Calculated properties

| Formula | System | Functional | Remark | Result |
|---|---|---|---|---|
| the reaction CH3CH2CH2CH2* → CH3CH2CH2CH* + H* on Si/Ti-terminated C54-TiSi2(131) (axes a < b < c) | - | r2SCAN+rVV10//rev-vdW-DF2 | not checked against measurements | energy of reaction with all species adsorbed separately 0.00 eV |
| reaction Cu(cyclo[CH2CH2CHCHCH2CHCHCH])(hfac)* → Cu(hfac)* + cyclo[CH2CH2CHCHCH2CHCHCH]* on Al/Cu-terminated η2-CuAl(001) (axes b < c < a) | hfac: hexafluoroacetylacetonate | rev-vdW-DF2 | this method puts whole depositions too far uphill; close to its periodic image, so may depend on the cell's size | energy of reaction with all species adsorbed separately -0.20 eV |
| Co(0001) with 1.2 F per nm² on its terrace | etch step *CoF + *F → CoF2(g) (the Co is an adatom, and takes F from the terrace), 0.84 nm² cell | RPBE//r2SCAN+rVV10 | not checked against measurements; its electronic state is in doubt; the initial surface has a lower form; the open-shell product is less sure | energy of reaction with the products at infinite separation 1.72 eV |
| SiHN(CH₃)₂(ads) → SiN(CH₃)₂(ads) + H(ads) on CoSi₂(110) with mixed Co/Si termination | - | rev-vdW-DF2 | not checked against measurements | energy of reaction with all species adsorbed separately -0.36 eV |
| transfer of a 1,3-cyclohexadiene ligand from adsorbed IrO(chd) to the Ir(100) surface to leave adsorbed IrO | chd: 1,3-cyclohexadiene | r2SCAN+rVV10//rev-vdW-DF2 | this method puts whole depositions too far uphill | energy of reaction with all species adsorbed separately -1.21 eV |
| hydroxylated hexagonal-phase La₂O₃ (0001) (OH coverage = 10.0 nm⁻²) | reaction OH* + AcOH → OAc* + H2O (surface group's replacement), 1.20 nm² supercell | ωB97M-V//r2SCAN+rVV10 | not checked against measurements | E(separated products, best site found) − E(separated reactants) -1.00 eV |
| Si₂H₆* → SiH₃SiH₂* + H* step on a CoSi(100) slab with Co/Si termination and 3.2 Me-amd per nm² already adsorbed | 1.56 nm² cell, Me-amd: N,N'-dimethylacetamidinate | optB88-vdW//rev-vdW-DF2 | not checked against measurements; it may split as it lands; the layer rearranges into a lower form than its reference; the layer has a lower arrangement that the search missed | energy of reaction with all species adsorbed separately 0.02 eV |
| reaction (MeCp)* + O* → cyclo[C(CH₂)CHCHCHCH]* + OH* on Rh(100) | - | r2SCAN+rVV10//rev-vdW-DF2 | not checked against measurements | energy of reaction with all species adsorbed separately -0.40 eV |
| H-covered Ge(001)-2×1 | reaction Cl(g) + H* → HCl(g) (abstraction by a radical) at a surface Sn atom next to Ge, 2.56 nm² cell | r2SCAN+rVV10 | not checked against measurements | reaction energy with both reactants and products at infinite separation -1.77 eV; energy of the adsorbed products relative to the separated reactants, before desorption -1.97 eV; desorption energy of the gaseous product 0.20 eV |
| Si₀.₅Ge₀.₅(100) 2×1 with a single F bonded to each dimer atom | etch step (*Ge)(*GeF)(*Si)SiF + F(g) → (*GeF)(*Si)SiF2 + *Ge• (F• breaking the Si-Ge back bond, from the Si side), Si site with initial d(Si–F) = 1.59 Å, d(Si–Si) = 2.36 Å, d(Si–Ge) = 2.39, 2.47 Å, 1.22 nm² supercell | HSE06-D3(BJ)//r2SCAN+rVV10 | not checked against measurements; its electronic state is in doubt; one random arrangement of the alloy | reaction energy from the separated reactants to the product -3.56 eV |
| reaction Al(Me-amd)(C₂H₅)₂* → Al(C₂H₅)₂* + Me-amd* on Al-terminated NiAl(100) | Me-amd: N,N'-dimethylacetamidinate | r2SCAN+rVV10//rev-vdW-DF2 | this method puts whole depositions too far uphill; a bond is so stretched that an adsorbate may be little more than its pieces | energy of reaction with all species adsorbed separately 0.23 eV |
| SiH₂Cl₂* → SiHCl₂* + H* step on Si-terminated TaSi₂(10-12) at a N(CH₃)₂ precoverage of 3.9 nm⁻² | supercell area of 1.53 nm² | rev-vdW-DF2 | not checked against measurements; an adsorbed state may be short-lived; it may split as it lands; the layer rearranges into a higher form than its reference, and a lower one may exist; the surface itself rearranges | energy of reaction with all species adsorbed separately -0.18 eV |
| elementary step SiClI₂* → SiI₂* + Cl* on the Si-terminated (210) surface of HfSi (cell with b < c < a) | - | optB88-vdW//rev-vdW-DF2 | not checked against measurements | energy of reaction with all species adsorbed separately -0.47 eV |
| elementary step Al(CH₃)₂Cl* + RuF₅* → Al(CH₃)₂ClF* + RuF₄* on Al/Ru-terminated RuAl(110) | - | r2SCAN+rVV10//rev-vdW-DF2 | this method puts whole depositions too far uphill; an adsorbate has partly split; the energy of spin polarization is rev-vdW-DF2's; the slab's lower magnetic state isn't used | energy of reaction with all species adsorbed separately -1.20 eV |
| the reaction SiI3* → SiI2* + I* on Ni/Si-terminated NiSi(010) (axes b < a < c) | - | RPBE//rev-vdW-DF2 | not checked against measurements; an adsorbate has partly split | energy of reaction with all species adsorbed separately -0.95 eV |
| the reaction Hf(NH2)Cp2* → HfCp2(NH)* + H* on Hf/N-terminated HfN(100) | - | RPBE//rev-vdW-DF2 | this method puts whole depositions too far uphill; an adsorbate's ring lies on the surface, and has nearly left its metal | energy of reaction with all species adsorbed separately -0.61 eV |
| amorphous InGaZnO4 | reaction Ga-O + NH3 → Ga-NH2 + H-O of one molecule with one Ga-O bond, at one 2 Å bond picked for a low transition state, with the attacked Ga bonded to 5 O, and the leaving O to 2 Ga and 2 In at angles of 93°, 100° and 121° to the bond | r2SCAN+rVV10 | this method missed its lab check on reaction energies; a learned potential made the glass; other bonds change too; the search is unsure in glasses with a metal; the attacked bond doesn't fully break | reaction energy relative to the gas-phase molecule and the pristine glass (negative = exothermic) 0.12 eV |
| (101)-oriented alpha-cristobalite SiO₂ with a silanol number of 4.9 OH/nm2 (all single silanols) | reaction O-SiH2(NEt2)* + OH → O-SiH2(NEtCHMe)* + H2O (hydrogen abstraction by a radical; following O-H* + SiH2(NEt2)2 → O-SiH2(NEt2)* + HNEt2; the grafted Si is bonded to one O of the surface), cell area 1.63 nm² | r2SCAN+rVV10 | not checked against measurements | E_rxn (non-interacting reactants to non-interacting products) -1.15 eV; reaction energy ΔE_r before product desorption, referenced to the separated reactants -1.40 eV; desorption energy of the gas-phase product 0.25 eV |
| Si(100)-(2×1), with one H on each dimer atom | etch step F2(g) → 2 F (together on a further Si), with the surface's Si-Si and Si-H parted, and Si-H formed (the first reaction of F2 near the Si-Si dimer bond of (*Si)2(*SiH)SiF), 1.18 nm² cell | rev-vdW-DF2//r2SCAN+rVV10 | not checked against measurements; other bonds change too | reaction energy from the separated reactants to the product -7.13 eV |
| amorphous Si3N4 with 4.3 F and 4.3 NH per nm² | etch step (*N)2(*NH)SiF + HF(g) + H2O(g) → (*N)(*NH)SiF2 + *NH + H2O(g) (HF breaking the Si-N back bond (to *N), with H2O as the proton's relay), at the Si that starts bonded to F at 1.59, N at 1.69, N at 1.80 and N at 1.84 Å, whose 1.80 Å bond breaks, 1.16 nm² cell | HSE06-D3(BJ)//r2SCAN+rVV10 | not checked against measurements; a ligand bridges two atoms, which the equation doesn't show; its edge-sharing tetrahedra may be unusually reactive; one patch of a glass that a learned potential made; one site of one small amorphous model; the surface is metastable, as it has a lower form | E_rxn (non-interacting products minus non-interacting reactants) -0.28 eV |
| step Al(CH₃)₂* + ZrBr₄* → Al(CH₃)₂Br* + ZrBr₃* on ZrAl₃(110) (D0_23 structure, Al-terminated) | - | rev-vdW-DF2 | this method puts whole depositions too far uphill | energy of reaction with all species adsorbed separately 0.35 eV |
| the reaction WO(C2H5)Cl3* → WO(C2H4)Cl3* + H* on W(110) | - | optB88-vdW//rev-vdW-DF2 | this method puts whole depositions too far uphill | energy of reaction with all species adsorbed separately -0.71 eV |
| amorphous-phase SrTiO₃ | reaction Sr-O + HF → Sr-F + H-O of one molecule with one Sr-O bond, at a representative 2.59 Å Sr–O bond, with the attacked Sr coordinated by 7 O, and the leaving O by 1 Ti and 3 Sr at 106°, 110° and 118° to that bond | rev-vdW-DF2 on r2SCAN+rVV10 geometries | the same calculation in r2SCAN+rVV10 missed its lab check on reaction energies; a learned potential made the glass; other bonds change too; the search is unsure in glasses with a metal; the molecule falls apart with no barrier; the attacked bond doesn't fully break | reaction energy relative to the gas-phase molecule and the pristine glass (negative = exothermic) -0.63 eV |
| reaction Mo(CH2CHCH2)Cp(CO)2* + O* → Mo(CH2CCH2)Cp(CO)2* + OH* on Mo(111) | - | rev-vdW-DF2 | this method puts whole depositions too far uphill | energy of reaction with all species adsorbed separately 0.15 eV |
| the reaction Si3H8* → SiH3SiH2SiH2* + H* on Si-terminated Mo3Si(110) precovered with 14.8 F per nm² | 1.35 nm² cell | optB88-vdW//rev-vdW-DF2 | not checked against measurements; the surface itself rearranges; the layer rearranges into a lower form than its reference; it may split as it lands; the layer has a lower arrangement that the search missed; may include a further rebuilding of the surface | energy of reaction with all species adsorbed separately -0.14 eV |
| GaN(000-1) with H background coverage around the reaction site | reaction C2H5* + H* → C2H6(g) (recombinative desorption) at two neighbouring top atoms (N-C2H5 and N-H), θ_H = 0.75 ML, cell area 1.05 nm² | HSE06-D3(BJ)//r2SCAN+rVV10 | not checked against measurements | overall reaction energy, products separated 4.20 eV |
| GaAs (001) (beta2(2x4) reconstruction, otherwise clean) | reaction C2H5* + H* → C2H6(g) (recombinative desorption) at a threefold atom at the trench's edge and the dimer atom that it bears (Ga-C2H5 and As-H), 2.55 nm² supercell | HSE06-D3(BJ)//r2SCAN+rVV10 | not checked against measurements; the surface rearranged as it relaxed | overall reaction energy, products separated 0.18 eV; reaction energy to the adsorbed products, before desorption -0.21 eV; desorption energy of the gaseous product 0.38 eV |
| the reaction MoBr2* + H* → MoBr* + HBr* on Si-terminated Mo5Si3(110) | - | optB88-vdW//rev-vdW-DF2 | this method puts whole depositions too far uphill | energy of reaction with all species adsorbed separately 2.48 eV |
| reaction Ru(EtCp)2* + O* → Ru(EtCp)* + cyclo[C(CH2CH3)CHCH(O)CHCH]* on Ru(10-11) | - | rev-vdW-DF2 | this method puts whole depositions too far uphill | energy of reaction with all species adsorbed separately -1.79 eV |
| amorphous-phase ZrSiO₄ | reaction Si-O + NH3 → Si-NH2 + H-O of one molecule with one Si-O bond, 3-bond average, typical sites | PBE0-D3(BJ) on r2SCAN+rVV10 geometries | the same calculation in r2SCAN+rVV10 missed its lab check on reaction energies; a learned potential made the glass; the search is unsure in glasses with a metal | reaction energy relative to the gas-phase molecule and the pristine glass (negative = exothermic) 0.94 eV |
| amorphous-phase Hf₂Si₂O₅N₂ | reaction Si-N + HCl → Si-Cl + H-N of one molecule with one Si-N bond, one bond picked for low TS energy, r = 1.75 Å, attacked Si coordination: 2 O + 2 N, leaving N coordination: 3 Si (110°, 120° to the bond) | rev-vdW-DF2 on r2SCAN+rVV10 geometries | the same calculation in r2SCAN+rVV10 missed its lab check on reaction energies; a learned potential made the glass; other bonds change too; the search is unsure in glasses with a metal; the attacked bond doesn't fully break | reaction energy relative to the gas-phase molecule and the pristine glass (negative = exothermic) 0.58 eV |
| otherwise clean AlAs(110) | reaction Ga(C2H5)2* → GaC2H5* + H* + C2H4(g) (β-hydride elimination; the group's β H atom goes to a surface Al atom that is three or more bonds from its site) at two bonded surface atoms (Al-H and As-Ga(C2H5)2), 1.36 nm² cell | RPBE//r2SCAN+rVV10 | not checked against measurements | overall reaction energy, products separated 0.63 eV; reaction energy to the adsorbed products, before desorption 0.65 eV; desorption energy of the gaseous product -0.01 eV |